Simulation summary

Q: What does r2SCAN+rVV10 give for AlInSe<sub>3</sub> [Cm]?
A: The B<sub>0</sub> is 32 GPa.

Task: estimate the r2SCAN+rVV10 result for K2TlP7 [Cc].
Answer: B<sub>0</sub> 15 GPa